Simulation summary

- gas-phase ligand exchange between MoOF₄ and SiH₂Cl₂ to form MoOClF₃ and SiH₂ClF: ωB97M-V//ωB97X-D3(BJ) (remark: not checked against measurements) enthalpy change of the reaction at 298 K -22.4 kJ/mol, Gibbs free energy of the products relative to the reactants at 100 °C and 1 bar -28.4 kJ/mol, Gibbs free energy of the products relative to the reactants at 200 °C and 1 bar -30.0 kJ/mol, Gibbs free energy of the products relative to the reactants at 300 °C and 1 bar -31.5 kJ/mol, Gibbs free energy of the products relative to the reactants at 400 °C and 1 bar -33.0 kJ/mol
- gas-phase reaction SiCl3(OiPr) → SiHCl3 + Me2CO: r²SCAN-D4//PBE0-D3(BJ) (remark: not checked against measurements) reaction enthalpy ΔHr at T = 298 K 163.3 kJ/mol
- abstraction reaction MoBr₄ + SiH₃ → MoBr₃ + SiH₃Br in the gas phase: PW6B95-D3(BJ)//ωB97X-D3(BJ) (remark: the same calculation in ωB97M-V missed its lab check on transition metals' reaction enthalpies) enthalpy change of the reaction at 298 K -99.2 kJ/mol
- insertion HfF₄(g) + SiH₂(g) → Hf(SiH₂F)F₃(g): PW6B95-D3(BJ)//ωB97X-D3(BJ) (remark: the same calculation in ωB97M-V missed its lab check on transition metals' reaction enthalpies) enthalpy change of the reaction at 298 K -125.1 kJ/mol
- the gas-phase ligand exchange Cu(acac)2 + Zn(C2H5)2 → Cu(C2H5)(acac) + Zn(C2H5)(acac), acac: acetylacetonate: ωB97M-V//ωB97X-D3(BJ) (remark: not checked against measurements) enthalpy change of the reaction at 298 K 12.6 kJ/mol, Gibbs free energy of the products relative to the reactants at 100 °C and 1 bar 2.9 kJ/mol, Gibbs free energy of the products relative to the reactants at 200 °C and 1 bar 0.4 kJ/mol, Gibbs free energy of the products relative to the reactants at 300 °C and 1 bar -2.2 kJ/mol, Gibbs free energy of the products relative to the reactants at 400 °C and 1 bar -4.8 kJ/mol
- gas-phase reaction CH3CHCO → CH3CH + CO: CCSD(T)//PBE0-D3(BJ) (remark: not checked against measurements) reaction enthalpy ΔrH at T = 298 K 298.1 kJ/mol
- gas-phase reaction BH2N(CH3)2 → BN(CH3)2 + H2: r²SCAN+rVV10//PBE0-D3(BJ) (remark: not checked against measurements) reaction enthalpy ΔrH at T = 298 K 317.8 kJ/mol
- gas-phase ligand exchange between IrH(CO)₄ and AlCl₃ to form IrCl(CO)₄ and AlHCl₂: PW6B95-D3(BJ)//ωB97X-D3(BJ) (remark: not checked against measurements) enthalpy change of the reaction at 298 K 147.0 kJ/mol
- the gas-phase reaction Sc(NHMe)3 → ScH(NHMe)2 + HN=CH2: ωB97M(2)//PBE0-D3(BJ) (remark: not checked against measurements) reaction enthalpy ΔHr at T = 298 K 210.5 kJ/mol
- gas-phase reaction Hf(vinyl)4 → HfH(vinyl)3 + C2H2: ωB97M(2)//PBE0-D3(BJ) (remark: not checked against measurements) reaction enthalpy ΔHr at T = 298 K 176.2 kJ/mol
- vapor-phase conversion of Ni(PF₃)₃ into NiH(SiHCl₂)(PF₃)₃ via SiH₂Cl₂ oxidative addition: PBE0-D3(BJ)//ωB97X-D3(BJ) (remark: the same calculation in ωB97M-V missed its lab check on transition metals' reaction enthalpies; the bond is only partly broken in the product) enthalpy change of the reaction at 298 K -74.4 kJ/mol
- the gas-phase protolysis SiH2Cl2 + (CH3)2NNH2 → SiH2ClNHN(CH3)2 + HCl: PBE0-D3(BJ)//ωB97X-D3(BJ) enthalpy change of the reaction at 298 K 24.0 kJ/mol